Simulation summary

| Formula | Symmetry | System | Functional | Result |
|---|---|---|---|---|
| Zr$_3$SnSTe$_7$ | P3m1 | (0001) plane strained biaxially by -1.2% | LDA | electronic density of states near the Fermi level (within about 0.4 eV) 0.378 states/eV per atom |
| La$_4$SeO$_3$ | Pm$\bar{3}$m | - | optPBE-vdW | electronic density of states near the Fermi level (within about 0.4 eV) 0.577 states/eV per atom; arithmetic mean of the Voigt and Reuss shear moduli 52.52 GPa; polycrystalline Young's modulus (Hill) 133.6 GPa; highest zone-center phonon frequency of the computed cell 302.1 cm^-1; enthalpy of mixing ΔH$_{mix}$ from the Fm$\bar{3}$m end members LaSe and LaO 334.6 meV atom⁻¹; ν (Hill average) 0.272 |